## decomposition of surface-bound SiHCH3 to surface-bound SiCH3 and hydrogen adatom on Mo(110)
rev-vdW-DF2 results
remark: the saddle is mainly another motion than the bond's breaking
TS Si···H distance (bond cleavage): 1.74 Å
ν_imag of the transition state (magnitude, slab frozen): 471 cm^-1
total net Bader charge of the adsorbed species in the TS geometry: -0.35 e
ZPE difference between transition state and initial state: -0.03 eV

## Br* + Si2H6* → HBr* + SiH3SiH2* on Si-terminated tetragonal WSi2(112)
rev-vdW-DF2 results
remark: a lower path, on which other bonds change too, may exist
TS Si···H distance (bond cleavage): 1.80 Å
dTS(H-Br), forming bond: 1.86 Å
ν_imag of the transition state (magnitude, slab frozen): 653 cm^-1
total net Bader charge of the adsorbed species in the TS geometry: -0.34 e
ZPE difference between transition state and initial state: -0.09 eV

## SiH2I* → SiHI* + H* on the Si/Ti-terminated C54-TiSi2(131) surface (lattice parameters a < b < c)
rev-vdW-DF2 results
remark: the barrier may be too low, as DFT didn't follow the whole path
TS Si···H distance (bond cleavage): 2.05 Å
ν_imag of the transition state (magnitude, slab frozen): 394 cm^-1
total net Bader charge of the adsorbed species in the TS geometry: -0.81 e
ZPE difference between transition state and initial state: -0.08 eV

## H loss from SiH3Br* to give SiH2Br* and H* on the Si-terminated (10-11) facet of hexagonal-phase MoSi2
rev-vdW-DF2 results
remark: the saddle is mainly another motion than the bond's breaking; further bonds break past the saddle
TS Si···H distance (bond cleavage): 1.51 Å
ν_imag of the transition state (magnitude, slab frozen): 68 cm^-1
total net Bader charge of the adsorbed species in the TS geometry: -0.03 e
ZPE difference between transition state and initial state: -0.02 eV

## SiHF(ads) → SiF(ads) + H(ads) on Si-terminated IrSi(011) (axes b < a < c)
rev-vdW-DF2 results
TS Si···H distance (bond cleavage): 1.76 Å
ν_imag of the transition state (magnitude, slab frozen): 19 cm^-1
total net Bader charge of the adsorbed species in the TS geometry: 0.66 e
ZPE difference between transition state and initial state: -0.05 eV

## the reaction SiH4* + F* → SiH3* + HF* on Ru/Si-terminated CsCl-type RuSi(110)
rev-vdW-DF2 results
TS Si···H distance (bond cleavage): 2.30 Å
dTS(H-F), forming bond: 1.41 Å
ν_imag of the transition state (magnitude, slab frozen): 848 cm^-1
total net Bader charge of the adsorbed species in the TS geometry: -0.27 e
ZPE difference between transition state and initial state: -0.09 eV

## reaction SiH4* → SiH3* + H* on Ni/Si-terminated NiSi(111) precovered with 1.9 acac per nm², 1.54 nm² cell, acac: acetylacetonate
rev-vdW-DF2 results
TS Si···H distance (bond cleavage): 1.64 Å
ν_imag of the transition state (magnitude, slab frozen): 274 cm^-1
total net Bader charge of the adsorbed species in the TS geometry: -0.16 e
ZPE difference between transition state and initial state: -0.06 eV

## SiHCl3(ads) → SiCl3(ads) + H(ads) on Si-terminated NiSi2(111)
rev-vdW-DF2 results
TS Si···H distance (bond cleavage): 1.61 Å
ν_imag of the transition state (magnitude, slab frozen): 168 cm^-1
total net Bader charge of the adsorbed species in the TS geometry: -0.33 e
ZPE difference between transition state and initial state: -0.09 eV

## formation of SiH2N(C(CH3)(NCH(CH3)2))(CH(CH3)2)* and H* from SiH3N(C(CH3)(NCH(CH3)2))(CH(CH3)2)* on the CoSi(100) surface terminated by Co and Si atoms
rev-vdW-DF2 results
remark: it probably has a faster way to split
TS Si···H distance (bond cleavage): 2.06 Å
ν_imag of the transition state (magnitude, slab frozen): 351 cm^-1
total net Bader charge of the adsorbed species in the TS geometry: -0.25 e
ZPE difference between transition state and initial state: -0.06 eV

## Cu(111)-mediated dissociation SiH2N(C(CH3)(NCH(CH3)2))(CH(CH3)2)_ad → SiHN(C(CH3)(NCH(CH3)2))(CH(CH3)2)_ad + H_ad
rev-vdW-DF2 results
TS Si···H distance (bond cleavage): 2.20 Å
ν_imag of the transition state (magnitude, slab frozen): 548 cm^-1
total net Bader charge of the adsorbed species in the TS geometry: -0.05 e
ZPE difference between transition state and initial state: -0.11 eV

## SiHF(ads) → SiF(ads) + H(ads) on Si-terminated TaSi2(10-12)
rev-vdW-DF2 results
TS Si···H distance (bond cleavage): 2.00 Å
ν_imag of the transition state (magnitude, slab frozen): 326 cm^-1
total net Bader charge of the adsorbed species in the TS geometry: -0.50 e
ZPE difference between transition state and initial state: -0.06 eV

## SiH2(ads) → SiH(ads) + H(ads) on Si-terminated Mo5Si3(110)
rev-vdW-DF2 results
TS Si···H distance (bond cleavage): 1.88 Å
ν_imag of the transition state (magnitude, slab frozen): 242 cm^-1
total net Bader charge of the adsorbed species in the TS geometry: -0.22 e
ZPE difference between transition state and initial state: -0.06 eV

## SiH3N(CH3)2(ads) → SiH2N(CH3)2(ads) + H(ads) on Si-terminated PtSi(011) (axes b < a < c)
rev-vdW-DF2 results
remark: DFT didn't follow the whole path
TS Si···H distance (bond cleavage): 1.60 Å
ν_imag of the transition state (magnitude, slab frozen): 84 cm^-1
total net Bader charge of the adsorbed species in the TS geometry: 0.03 e
ZPE difference between transition state and initial state: -0.03 eV

## elementary step SiHI* → SiI* + H* on the Si-terminated (210) surface of TiSi (cell with b < c < a)
rev-vdW-DF2 results
TS Si···H distance (bond cleavage): 2.07 Å
ν_imag of the transition state (magnitude, slab frozen): 719 cm^-1
total net Bader charge of the adsorbed species in the TS geometry: -0.84 e
ZPE difference between transition state and initial state: -0.09 eV

## SiH2CH2CHCH2* → SiHCH2CHCH2* + H* on Co/Si-terminated CoSi2(110)
rev-vdW-DF2 results
TS Si···H distance (bond cleavage): 2.41 Å
ν_imag of the transition state (magnitude, slab frozen): 414 cm^-1
total net Bader charge of the adsorbed species in the TS geometry: -1.12 e
ZPE difference between transition state and initial state: -0.08 eV

## SiHBr2(ads) → SiBr2(ads) + H(ads) on Si-terminated Mo3Si(110)
rev-vdW-DF2 results
TS Si···H distance (bond cleavage): 2.59 Å
ν_imag of the transition state (magnitude, slab frozen): 234 cm^-1
total net Bader charge of the adsorbed species in the TS geometry: -0.68 e
ZPE difference between transition state and initial state: -0.07 eV

## decomposition of surface-bound SiHBr to surface-bound SiBr and hydrogen adatom on W(110)
rev-vdW-DF2 results
TS Si···H distance (bond cleavage): 1.94 Å
ν_imag of the transition state (magnitude, slab frozen): 428 cm^-1
total net Bader charge of the adsorbed species in the TS geometry: -0.50 e
ZPE difference between transition state and initial state: -0.05 eV

## decomposition of SiH3CH3* to SiH2CH3* and H* on the Sc/Si-terminated (010) surface of ScSi indexed with c < a < b
rev-vdW-DF2 results
TS Si···H distance (bond cleavage): 2.10 Å
ν_imag of the transition state (magnitude, slab frozen): 239 cm^-1
total net Bader charge of the adsorbed species in the TS geometry: -1.10 e
ZPE difference between transition state and initial state: -0.09 eV

## decomposition of surface-bound SiH2Cl2 to surface-bound SiHCl2 and hydrogen adatom on Rh(211)
rev-vdW-DF2 results
remark: it probably has a faster way to split; the saddle is mainly another motion than the bond's breaking; further bonds break past the saddle
TS Si···H distance (bond cleavage): 1.56 Å
ν_imag of the transition state (magnitude, slab frozen): 124 cm^-1
total net Bader charge of the adsorbed species in the TS geometry: 0.00 e
ZPE difference between transition state and initial state: -0.06 eV